Relaxed structures from a DFT study of these cases:
- an O vacancy with added H near the interface of nitrided SiO2 on the polar faces of 4H-SiC
- an O vacancy near the interface of nitrided SiO2 on the polar faces of 4H-SiC

They can include metastable forms and reference structures, such as a clean host or a free molecule. Learned potentials proposed many of the starting structures, and made any amorphous part.

A periodic cell (C83H4N13O61Si122, net moment 1 μB), relaxed in r2SCAN:
283
Lattice="11.0972 0 0 -0.4268 11.089 0 -0.4669 -0.38 26.8402" pbc="T T T"
C 7.972 0.703 0.526
C 6.254 6.442 0.493
C 2.013 2.054 0.713
C 3.317 7.299 0.723
C 0.241 7.95 0.696
C 10.125 2.951 0.758
C 1.194 5.062 0.847
N 8.385 8.794 0.793
N 5.36 9.593 0.808
N 4.985 1.39 0.906
N 7.086 3.597 0.917
N 9.212 5.834 0.947
N 2.421 10.25 0.927
N 10.531 10.979 0.87
N 4.151 4.276 0.959
Si 10.042 9.287 1.248
Si 7.069 9.943 1.243
Si 9.713 1.135 1.284
Si 6.668 1.894 1.329
Si 5.817 4.768 1.345
Si 7.936 7.104 1.282
Si 5.106 7.867 1.295
Si 2 8.551 1.345
Si 4.114 10.764 1.334
Si 1.554 0.319 1.356
Si 3.737 2.587 1.364
Si 0.751 3.334 1.414
Si 8.764 4.144 1.396
Si 2.925 5.524 1.426
Si -0.194 6.254 1.447
C 1.558 0.376 3.241
C 9.668 1.135 3.188
C 6.691 1.858 3.217
C 5.837 4.84 3.233
C 7.941 7.04 3.193
C 4.96 7.77 3.198
C 1.977 8.498 3.228
C 10.102 9.234 3.172
C 7.111 10.029 3.163
C 4.123 10.731 3.228
C 3.692 2.588 3.251
C 0.725 3.333 3.277
C 8.812 4.085 3.263
C 2.857 5.559 3.285
C -0.143 6.284 3.293
Si 6.676 8.288 3.788
Si 8.814 10.485 3.814
Si 6.26 0.138 3.852
Si 3.271 0.864 3.878
Si 0.28 1.603 3.867
Si 8.389 2.351 3.86
Si 5.41 3.096 3.862
Si 2.433 3.827 3.899
Si 10.523 4.561 3.899
Si 7.536 5.331 3.873
Si 4.561 6.066 3.879
Si 1.57 6.787 3.891
Si 9.65 7.528 3.851
Si 3.692 9.001 3.853
Si 0.697 9.733 3.853
C 6.68 8.278 5.734
C 8.819 10.479 5.729
C 6.258 0.136 5.76
C 3.272 0.871 5.774
C 0.281 1.607 5.762
C 8.395 2.35 5.759
C 5.415 3.097 5.76
C 2.427 3.832 5.784
C 10.528 4.567 5.781
C 7.536 5.323 5.767
C 4.563 6.057 5.773
C 1.567 6.789 5.783
C 9.661 7.535 5.754
C 3.694 9.005 5.764
C 0.705 9.734 5.756
Si 1.562 0.368 6.38
Si 9.67 1.108 6.371
Si 6.689 1.859 6.389
Si 3.711 2.6 6.39
Si 0.716 3.335 6.39
Si 8.811 4.085 6.38
Si 5.835 4.824 6.397
Si 2.858 5.562 6.396
Si -0.152 6.306 6.384
Si 7.955 7.05 6.385
Si 4.983 7.783 6.389
Si 1.99 8.513 6.403
Si 10.095 9.254 6.383
Si 7.11 9.991 6.375
Si 4.125 10.728 6.396
C 1.567 0.366 8.267
C 9.672 1.105 8.257
C 6.689 1.864 8.288
C 3.718 2.605 8.276
C 0.719 3.339 8.277
C 8.809 4.09 8.261
C 5.832 4.822 8.295
C 2.861 5.564 8.282
C -0.152 6.311 8.269
C 7.964 7.045 8.291
C 4.977 7.778 8.294
C 1.989 8.512 8.308
C 10.101 9.259 8.287
C 7.11 9.994 8.282
C 4.124 10.729 8.3
Si -0.134 -0.106 8.916
Si 7.968 0.629 8.914
Si 4.981 1.368 8.925
Si 2.018 2.081 8.873
Si 10.076 2.84 8.85
Si 7.114 3.594 8.919
Si 4.128 4.329 8.933
Si 1.146 5.098 8.876
Si 9.25 5.807 8.914
Si 6.257 6.548 8.927
Si 3.273 7.281 8.941
Si 0.275 8.023 8.934
Si 8.394 8.772 8.921
Si 5.405 9.495 8.93
Si 2.414 10.236 8.941
C 2.03 2.072 10.741
C 10.071 2.839 10.706
C 1.15 5.111 10.745
C -0.124 -0.095 10.831
C 7.972 0.636 10.82
C 4.978 1.369 10.828
C 7.122 3.599 10.822
C 9.256 5.804 10.825
C 6.261 6.548 10.833
C 8.399 8.782 10.824
C 5.399 9.487 10.84
C 4.132 4.331 10.852
C 3.265 7.274 10.858
C 0.265 8.021 10.853
C 2.409 10.231 10.861
Si 0.717 3.338 11.144
Si 9.693 1.147 11.425
Si 6.685 1.875 11.435
Si 8.85 4.068 11.428
Si 7.976 7.051 11.431
Si 7.104 10.003 11.446
Si 1.575 0.397 11.493
Si 3.69 2.602 11.457
Si 5.851 4.825 11.472
Si 2.831 5.545 11.486
Si -0.136 6.281 11.481
Si 4.972 7.755 11.486
Si 1.969 8.498 11.485
Si 10.103 9.283 11.468
Si 4.126 10.729 11.458
C 0.723 3.333 12.872
C 9.711 1.175 13.33
C 6.67 1.888 13.312
C 7.987 7.064 13.304
C 7.097 10.015 13.342
C 3.676 2.614 13.376
C 8.888 4.055 13.355
C 5.893 4.837 13.398
C 2.815 5.508 13.44
C -0.142 6.258 13.45
C 4.955 7.727 13.418
C 1.954 8.489 13.38
C 10.099 9.316 13.387
C 4.123 10.717 13.359
C 1.58 0.421 13.498
Si 0.344 1.842 13.896
Si 8.394 2.363 13.922
Si 2.199 3.739 13.892
Si -0.387 4.386 13.898
Si 7.653 5.337 13.927
Si 3.671 8.988 13.934
Si 8.792 10.558 13.942
Si 6.242 0.165 13.95
Si 3.323 0.893 14.018
Si 5.41 3.133 13.992
Si 9.664 7.591 13.964
Si 6.686 8.27 13.97
Si 4.545 5.969 14.064
Si 1.553 6.735 14.094
Si 0.703 9.75 14.074
C 0.718 3.302 15.195
O 7.952 5.462 15.548
H 6.701 8.263 15.453
O 8.381 2.197 15.567
O 3.476 8.949 15.564
O 8.548 10.74 15.585
N 6.292 0.417 15.705
O 3.633 0.978 15.651
O 4.569 5.696 15.718
N 9.497 7.786 15.687
N 5.366 3.113 15.764
N 0.722 9.44 15.833
N 1.62 6.805 15.887
Si 7.918 0.759 16.192
Si 5.051 1.477 16.312
H 0.7 3.277 16.284
Si 2.12 8.451 16.3
Si 8.995 6.321 16.438
Si 5.024 4.505 16.746
O 10.364 5.447 16.722
Si -0.634 8.793 16.721
Si 0.602 6.275 17.21
O 6.156 5.146 17.744
O 7.928 0.869 17.777
O 8.263 6.744 17.792
O 0.007 7.698 17.756
O 2.565 8.44 17.836
O 4.92 1.546 17.943
O 3.933 3.956 17.869
O 9.769 9.723 17.864
Si 6.915 6.316 18.552
O 1.128 5.67 18.656
O 5.991 7.64 18.709
Si 4.03 2.625 18.8
O 0.317 0.672 18.881
O 2.561 2.009 19.06
Si 7.63 0.387 19.275
O 6.063 10.316 19.334
Si 10.028 10.498 19.255
Si 2.473 8.859 19.374
O 2.102 10.431 19.422
Si 1.756 0.751 19.629
Si 5.552 8.814 19.735
O 9.023 -0.181 19.832
O 7.487 5.786 19.976
O 3.964 8.758 19.981
O 7.365 1.735 20.141
Si 0.727 6.371 20.1
O 1.438 7.85 20.13
O 4.662 2.892 20.275
O 10.184 6.193 20.324
O -0.371 9.819 20.597
Si 8.821 5.447 20.825
O 8.972 3.819 20.887
O 6.22 8.409 21.144
O 1.45 0.852 21.233
Si 7.952 2.641 21.356
O 1.352 5.658 21.43
Si 5.176 2.65 21.784
Si 0.25 10.648 21.875
O 6.628 3.389 21.997
O 5.462 1.091 22.129
O 7.746 10.19 22.238
O 8.436 5.904 22.35
O 8.641 1.694 22.468
Si 6.585 9.122 22.523
O 10.583 0.008 22.849
O 1.311 9.86 22.823
O 4.162 3.21 22.898
Si 9.014 0.22 23.043
Si 1.49 5.835 23.031
O 5.335 9.833 23.238
O 2.568 6.972 23.445
Si 5.305 0.265 23.519
O 7.069 7.946 23.494
Si 7.821 6.575 23.645
O 2.039 4.468 23.672
O 0.07 6.168 23.729
O 3.739 0.261 23.818
H 6.555 4.634 23.889
Si 3.334 3.686 24.203
Si 2.101 10.352 24.165
O 6.648 5.498 24.337
O 8.62 -0.03 24.601
O 6.167 0.911 24.74
O 8.858 6.77 24.812
Si 3.163 7.543 24.836
O 4.773 7.236 24.884
O 2.756 9.088 24.922
O 1.554 0.126 25.115
O 2.712 2.512 25.108
O 4.393 4.601 25.053
Si 10.289 6.086 25.092
O -0.001 2.2 25.179
O 8.31 2.37 25.277
O 9.963 4.503 25.355
Si 7.615 0.874 25.523
Si 5.321 5.847 25.533
Si 1.452 1.646 25.691
Si 9.765 2.932 25.787
O 2.62 6.701 26.115
O -0.126 7.141 26.127
H 0.793 4.673 26.597

A periodic cell (C83H4N13O61Si122, charge +1), relaxed in HSE06:
283
Lattice="11.0972 0 0 -0.4268 11.089 0 -0.4669 -0.38 26.8402" pbc="T T T"
C 7.982 0.721 0.531
C 6.26 6.486 0.553
C 2.027 2.061 0.724
C 3.275 7.287 0.697
C 0.235 7.943 0.698
C 10.137 2.944 0.77
N 8.362 8.784 0.759
N 4.994 1.374 0.93
N 7.085 3.604 0.942
C 1.2 5.056 0.86
N 5.391 9.564 0.866
N 10.548 10.973 0.89
N 4.163 4.273 0.992
N 9.233 5.796 0.97
N 2.442 10.245 0.952
Si 9.73 1.145 1.3
Si 6.663 1.909 1.346
Si 7.962 6.949 1.313
Si 5.015 7.829 1.269
Si 10.131 9.309 1.319
Si 7.031 10.083 1.263
Si 1.586 0.334 1.365
Si 3.745 2.584 1.381
Si 0.763 3.329 1.428
Si 8.772 4.105 1.416
Si 5.817 4.776 1.375
Si 2.927 5.511 1.434
Si 2.003 8.55 1.367
Si 4.119 10.761 1.371
Si -0.17 6.24 1.466
C 1.568 0.376 3.248
C 9.68 1.138 3.198
C 6.703 1.858 3.229
C 7.944 7.058 3.188
C 4.978 7.774 3.178
C 1.983 8.498 3.243
C 10.102 9.233 3.19
C 7.133 10.023 3.153
C 4.133 10.731 3.248
C 3.702 2.588 3.264
C 0.736 3.333 3.289
C 8.821 4.084 3.277
C 5.845 4.838 3.252
C 2.865 5.564 3.293
C -0.139 6.282 3.305
Si 6.677 8.292 3.834
Si 8.831 10.497 3.837
Si 6.264 0.145 3.87
Si 3.279 0.868 3.898
Si 0.294 1.607 3.885
Si 8.398 2.353 3.882
Si 5.416 3.096 3.883
Si 2.443 3.828 3.916
Si 10.535 4.555 3.917
Si 7.538 5.323 3.89
Si 4.571 6.062 3.892
Si 1.576 6.784 3.911
Si 9.663 7.525 3.871
Si 3.701 9.006 3.868
Si 0.716 9.74 3.876
C 6.686 8.282 5.739
C 8.825 10.481 5.732
C 6.269 0.136 5.763
C 3.281 0.871 5.782
C 0.291 1.607 5.769
C 8.403 2.352 5.767
C 5.425 3.098 5.768
C 2.437 3.834 5.79
C 10.537 4.567 5.788
C 7.546 5.329 5.769
C 4.57 6.063 5.774
C 1.573 6.789 5.79
C 9.666 7.535 5.757
C 3.702 9.002 5.765
C 0.711 9.734 5.762
Si 1.571 0.37 6.395
Si 9.68 1.111 6.385
Si 6.698 1.862 6.404
Si 3.72 2.602 6.404
Si 0.726 3.336 6.403
Si 8.821 4.087 6.392
Si 5.842 4.826 6.408
Si 2.866 5.563 6.408
Si -0.144 6.304 6.397
Si 7.964 7.05 6.402
Si 4.985 7.782 6.406
Si 1.996 8.511 6.417
Si 10.102 9.255 6.397
Si 7.119 9.997 6.392
Si 4.133 10.728 6.407
C 1.575 0.365 8.268
C 9.679 1.104 8.258
C 6.696 1.863 8.289
C 3.726 2.606 8.278
C 0.727 3.339 8.278
C 8.815 4.092 8.261
C 5.839 4.824 8.293
C 2.87 5.565 8.282
C -0.146 6.312 8.27
C 7.97 7.046 8.291
C 4.985 7.778 8.294
C 1.996 8.513 8.309
C 10.107 9.26 8.286
C 7.117 9.994 8.282
C 4.131 10.728 8.298
Si -0.126 -0.105 8.925
Si 7.975 0.63 8.922
Si 4.988 1.368 8.932
Si 2.027 2.08 8.879
Si 10.082 2.84 8.853
Si 7.12 3.595 8.925
Si 4.135 4.329 8.941
Si 1.154 5.1 8.88
Si 9.257 5.807 8.921
Si 6.263 6.548 8.935
Si 3.279 7.281 8.949
Si 0.281 8.023 8.942
Si 8.401 8.773 8.928
Si 5.411 9.496 8.938
Si 2.421 10.237 8.949
C 2.038 2.07 10.736
C 10.076 2.839 10.698
C 1.158 5.114 10.739
C -0.117 -0.095 10.826
C 7.978 0.637 10.815
C 4.983 1.369 10.824
C 7.129 3.6 10.817
C 4.139 4.332 10.848
C 9.263 5.805 10.82
C 6.267 6.548 10.828
C 0.27 8.02 10.848
C 8.405 8.783 10.818
C 5.404 9.486 10.835
C 3.271 7.273 10.853
C 2.415 10.231 10.857
Si 0.724 3.338 11.133
Si 9.7 1.147 11.424
Si 6.69 1.877 11.434
Si 8.857 4.067 11.428
Si 7.982 7.052 11.428
Si 7.109 10.004 11.445
Si 1.582 0.398 11.498
Si 3.697 2.603 11.459
Si 5.858 4.825 11.475
Si 2.837 5.544 11.49
Si -0.129 6.28 11.484
Si 4.977 7.754 11.489
Si 1.975 8.496 11.483
Si 10.109 9.283 11.468
Si 4.131 10.729 11.459
C 0.727 3.333 12.855
C 9.719 1.175 13.319
C 6.674 1.89 13.303
C 8.896 4.054 13.344
C 7.992 7.065 13.291
C 7.099 10.017 13.33
C 4.128 10.716 13.35
C 3.681 2.617 13.367
C 5.901 4.837 13.389
C 2.819 5.506 13.433
C -0.137 6.256 13.439
C 4.96 7.725 13.409
C 1.957 8.485 13.369
C 10.103 9.316 13.376
C 1.585 0.421 13.486
Si 6.245 0.169 13.945
Si 0.35 1.844 13.879
Si 8.4 2.361 13.914
Si 2.201 3.738 13.878
Si -0.381 4.384 13.886
Si 7.662 5.338 13.919
Si 3.673 8.985 13.927
Si 8.795 10.559 13.931
Si 3.33 0.895 14.01
Si 5.415 3.135 13.992
Si 9.669 7.589 13.958
Si 6.692 8.27 13.96
Si 4.551 5.966 14.063
Si 1.556 6.733 14.093
Si 0.708 9.746 14.064
C 0.722 3.299 15.169
H 6.707 8.267 15.44
O 7.966 5.464 15.53
O 3.472 8.941 15.549
O 3.643 0.985 15.634
O 8.389 2.193 15.552
O 8.546 10.741 15.564
N 6.294 0.427 15.69
O 4.579 5.689 15.707
N 9.498 7.786 15.674
N 5.372 3.119 15.756
N 0.724 9.432 15.809
N 1.621 6.8 15.878
Si 7.922 0.759 16.179
Si 5.055 1.486 16.306
H 0.703 3.271 16.256
Si 2.116 8.445 16.288
Si 9.001 6.32 16.431
O 10.373 5.447 16.697
Si -0.628 8.791 16.704
Si 5.038 4.51 16.751
Si 0.6 6.273 17.209
O 6.165 5.157 17.741
O 0.008 7.697 17.735
O 7.936 0.855 17.759
O 8.27 6.736 17.781
O 2.554 8.448 17.82
O 9.797 9.729 17.843
O 4.92 1.558 17.93
O 3.946 3.961 17.865
Si 6.932 6.316 18.565
O 1.104 5.674 18.661
O 6.011 7.641 18.717
Si 4.022 2.626 18.796
O 0.309 0.678 18.874
O 2.551 2.003 19.013
Si 10.035 10.496 19.243
Si 7.639 0.373 19.257
O 6.061 10.316 19.313
Si 2.47 8.861 19.36
O 2.093 10.43 19.411
Si 1.753 0.754 19.607
Si 5.553 8.819 19.727
O 9.019 -0.227 19.806
O 7.509 5.8 19.985
O 3.963 8.759 19.952
O 7.408 1.722 20.117
Si 0.716 6.377 20.11
O 1.435 7.853 20.114
O 4.607 2.877 20.287
O 10.187 6.201 20.373
O -0.363 9.839 20.595
O 8.989 3.832 20.902
Si 8.815 5.46 20.881
O 6.2 8.437 21.148
O 1.459 0.87 21.211
Si 7.952 2.654 21.331
O 1.371 5.681 21.438
Si 5.179 2.688 21.786
O 6.626 3.404 21.899
Si 0.252 10.68 21.86
O 5.455 1.127 22.152
O 7.763 10.192 22.242
O 8.416 5.912 22.396
O 8.612 1.706 22.472
Si 6.598 9.124 22.525
O 10.588 0.052 22.835
O 1.304 9.905 22.831
O 4.204 3.252 22.936
Si 9.016 0.238 23.018
Si 1.521 5.841 23.033
O 5.365 9.865 23.249
Si 5.314 0.285 23.519
O 2.594 6.979 23.465
O 7.08 7.965 23.499
O 2.069 4.482 23.679
Si 7.744 6.534 23.708
O 0.115 6.18 23.761
O 3.757 0.263 23.858
Si 3.382 3.741 24.228
Si 2.097 10.377 24.167
O 6.678 5.604 24.506
O 8.635 -0.01 24.598
O 6.169 0.917 24.767
O 8.887 6.849 24.797
Si 3.138 7.564 24.861
O 2.702 9.102 24.945
O 4.734 7.31 25.026
O 1.567 0.166 25.132
O 2.745 2.562 25.145
O 4.357 4.682 25.14
Si 10.284 6.124 25.073
O 0.028 2.257 25.208
O 8.332 2.385 25.313
O 9.966 4.548 25.407
Si 7.627 0.904 25.487
Si 5.409 5.884 25.466
Si 1.485 1.688 25.684
Si 9.781 2.969 25.787
O 2.524 6.745 26.136
O -0.158 7.165 26.161
H 0.788 4.675 26.612
H 7.941 8.372 26.572

A periodic cell (C83H4N13O61Si122, net moment 1 μB), relaxed in HSE06:
283
Lattice="11.0972 0 0 -0.4268 11.089 0 -0.4669 -0.38 26.8402" pbc="T T T"
C 7.996 0.711 0.563
C 2.038 2.062 0.733
C 3.319 7.3 0.732
C 0.232 7.951 0.705
C 10.139 2.946 0.821
C 6.334 6.574 0.791
N 5.018 1.387 0.948
C 1.225 5.066 0.889
N 8.386 8.801 0.908
N 5.418 9.571 0.904
N 10.556 10.978 0.922
N 7.109 3.627 0.98
N 4.203 4.297 0.983
N 9.258 5.835 1.024
N 2.464 10.256 0.969
Si 9.74 1.14 1.33
Si 5.046 7.862 1.349
Si 10.059 9.294 1.313
Si 7.114 10.019 1.28
Si 1.589 0.328 1.388
Si 6.692 1.919 1.368
Si 3.772 2.602 1.379
Si 0.776 3.338 1.446
Si 5.857 4.816 1.408
Si 2.958 5.525 1.447
Si 8.043 7.089 1.403
Si 2.012 8.556 1.359
Si 4.152 10.767 1.392
Si 8.787 4.147 1.451
Si -0.15 6.258 1.492
C 9.693 1.143 3.23
C 4.996 7.797 3.245
C 10.137 9.247 3.224
C 7.139 10.042 3.205
C 1.588 0.387 3.271
C 6.72 1.871 3.255
C 3.721 2.605 3.272
C 0.755 3.342 3.31
C 8.84 4.099 3.314
C 5.865 4.85 3.291
C 2.891 5.574 3.313
C -0.111 6.296 3.338
C 7.988 7.07 3.284
C 2.004 8.507 3.252
C 4.151 10.747 3.274
Si 6.286 0.154 3.893
Si 3.297 0.883 3.907
Si 0.308 1.613 3.9
Si 8.416 2.364 3.901
Si 5.437 3.111 3.899
Si 2.462 3.84 3.926
Si 10.555 4.569 3.936
Si 7.562 5.343 3.925
Si 4.594 6.076 3.919
Si 1.6 6.796 3.924
Si 9.695 7.547 3.916
Si 6.709 8.31 3.88
Si 3.716 9.021 3.893
Si 0.731 9.746 3.889
Si 8.848 10.495 3.859
C 6.283 0.149 5.792
C 3.297 0.885 5.798
C 0.307 1.616 5.788
C 8.419 2.36 5.792
C 5.44 3.107 5.79
C 2.454 3.844 5.807
C 10.555 4.577 5.812
C 7.563 5.335 5.807
C 4.588 6.072 5.804
C 1.595 6.8 5.811
C 9.694 7.546 5.801
C 6.704 8.293 5.784
C 3.715 9.016 5.793
C 0.733 9.745 5.784
C 8.844 10.489 5.763
Si 1.588 0.379 6.404
Si 9.696 1.118 6.399
Si 6.713 1.872 6.418
Si 3.736 2.612 6.414
Si 0.742 3.344 6.414
Si 8.838 4.094 6.409
Si 5.859 4.834 6.425
Si 2.883 5.572 6.421
Si -0.122 6.313 6.415
Si 7.985 7.059 6.424
Si 5.001 7.794 6.424
Si 2.013 8.523 6.432
Si 10.123 9.267 6.417
Si 7.136 10.009 6.412
Si 4.148 10.741 6.421
C 1.589 0.373 8.283
C 9.694 1.112 8.276
C 6.711 1.872 8.308
C 3.739 2.613 8.292
C 0.741 3.346 8.295
C 8.831 4.098 8.281
C 5.853 4.83 8.313
C 2.883 5.571 8.299
C -0.129 6.318 8.291
C 7.986 7.053 8.316
C 4.997 7.786 8.315
C 2.009 8.52 8.328
C 10.124 9.269 8.309
C 7.132 10.004 8.305
C 4.144 10.737 8.316
Si -0.112 -0.097 8.936
Si 7.991 0.639 8.934
Si 5.002 1.376 8.94
Si 2.04 2.087 8.886
Si 10.096 2.847 8.865
Si 7.136 3.602 8.936
Si 4.149 4.336 8.949
Si 1.168 5.105 8.891
Si 9.272 5.813 8.934
Si 6.277 6.555 8.945
Si 8.417 8.781 8.94
Si 5.425 9.504 8.947
Si 3.292 7.288 8.959
Si 0.295 8.03 8.954
Si 2.434 10.244 8.956
C 2.049 2.075 10.746
C 10.087 2.843 10.713
C -0.107 -0.089 10.839
C 7.991 0.642 10.829
C 4.995 1.374 10.833
C 7.141 3.606 10.829
C 1.168 5.117 10.751
C 9.274 5.808 10.834
C 6.277 6.553 10.84
C 8.417 8.787 10.832
C 5.416 9.491 10.846
C 4.15 4.337 10.856
C 3.282 7.278 10.864
C 0.281 8.025 10.861
C 2.425 10.236 10.865
Si 0.735 3.342 11.14
Si 9.711 1.152 11.434
Si 6.702 1.881 11.437
Si 8.868 4.071 11.437
Si 7.993 7.055 11.434
Si 1.591 0.402 11.501
Si 3.707 2.608 11.458
Si 5.867 4.83 11.477
Si 2.847 5.548 11.49
Si -0.119 6.284 11.489
Si 4.988 7.758 11.493
Si 1.986 8.502 11.486
Si 10.12 9.288 11.475
Si 7.122 10.007 11.45
Si 4.142 10.733 11.458
C 0.734 3.336 12.864
C 9.728 1.178 13.332
C 6.685 1.891 13.304
C 7.999 7.066 13.298
C 7.111 10.016 13.334
C 4.137 10.716 13.346
C 3.688 2.62 13.365
C 8.904 4.056 13.356
C 5.906 4.838 13.39
C 2.825 5.508 13.428
C -0.13 6.258 13.441
C 4.968 7.727 13.415
C 1.966 8.49 13.371
C 10.111 9.319 13.385
C 1.59 0.423 13.487
Si 6.256 0.167 13.934
Si 0.359 1.847 13.887
Si 8.407 2.363 13.922
Si 2.211 3.741 13.879
Si -0.372 4.388 13.893
Si 7.664 5.339 13.92
Si 3.682 8.988 13.927
Si 8.803 10.561 13.941
Si 3.334 0.895 13.992
Si 5.423 3.134 13.984
Si 9.675 7.589 13.957
Si 6.7 8.271 13.965
Si 4.553 5.966 14.055
Si 1.564 6.737 14.08
Si 0.716 9.749 14.066
C 0.735 3.305 15.177
H 6.715 8.269 15.445
O 7.947 5.466 15.534
O 3.478 8.944 15.549
O 3.638 0.975 15.613
O 8.387 2.193 15.561
O 8.55 10.745 15.575
N 6.301 0.414 15.675
N 5.378 3.106 15.745
O 4.557 5.675 15.695
N 9.496 7.786 15.671
N 0.73 9.431 15.812
N 1.624 6.799 15.859
Si 7.918 0.758 16.183
Si 5.056 1.466 16.27
H 0.72 3.275 16.265
Si 2.123 8.439 16.282
Si 8.98 6.328 16.431
Si 5.016 4.493 16.732
O 10.351 5.452 16.688
Si -0.625 8.783 16.697
Si 0.599 6.263 17.172
O 6.117 5.17 17.727
O 0.02 7.687 17.718
O 7.902 0.864 17.764
O 3.92 3.918 17.825
O 8.219 6.758 17.761
O 2.576 8.423 17.811
O 9.779 9.7 17.835
O 4.891 1.497 17.882
Si 6.873 6.343 18.54
O 1.132 5.657 18.603
Si 3.981 2.562 18.721
O 5.955 7.667 18.707
O 0.252 0.67 18.849
O 2.495 1.976 18.933
Si 9.997 10.477 19.23
Si 7.603 0.373 19.262
Si 2.446 8.851 19.345
O 6.011 10.33 19.311
O 2.041 10.414 19.358
Si 1.705 0.739 19.563
Si 5.515 8.834 19.741
O 8.975 -0.264 19.78
O 7.431 5.822 19.96
Si 0.661 6.374 20.021
O 3.924 8.775 19.978
O 7.387 1.714 20.133
O 10.123 6.19 20.141
O 1.406 7.836 20.077
O 4.618 2.729 20.183
O -0.393 9.833 20.579
Si 8.787 5.503 20.785
O 8.871 3.872 20.89
O 1.432 0.867 21.168
O 6.186 8.459 21.153
Si 7.865 2.681 21.35
O 1.18 5.668 21.387
Si 5.081 2.526 21.707
Si 0.21 10.695 21.839
O 6.476 3.338 21.902
O 5.443 1.006 22.153
O 7.661 10.335 22.192
O 8.578 6.093 22.268
O 8.584 1.795 22.5
Si 6.611 9.167 22.522
O 3.868 2.962 22.664
O 10.535 0.094 22.781
O 1.255 9.921 22.809
Si 8.97 0.308 23.015
Si 1.265 5.73 22.992
O 5.352 9.795 23.302
O 1.755 4.278 23.469
O 2.326 6.833 23.498
O 7.27 8.067 23.453
Si 5.295 0.214 23.558
Si 7.774 6.56 23.572
Si 4.963 5.787 23.769
O -0.103 6.096 23.753
O 3.736 0.192 23.897
Si 3.108 3.56 23.949
O 6.553 5.557 23.904
Si 2.046 10.333 24.171
O 4.615 7.21 24.521
O 8.621 0.005 24.583
O 4.169 4.609 24.591
O 6.15 0.87 24.787
Si 3.037 7.483 24.792
O 8.697 6.598 24.874
O 2.599 9.015 24.901
O 2.618 2.495 25.052
Si 10.166 6.045 25.138
O 1.519 0.093 25.156
O -0.058 2.133 25.236
O 8.285 2.36 25.366
Si 7.609 0.865 25.527
O 9.988 4.463 25.485
Si 1.415 1.618 25.702
Si 9.743 2.903 25.845
O 2.657 6.714 26.163
O -0.221 7.123 26.156
H 5.889 6.184 26.536
H 0.801 4.686 26.64
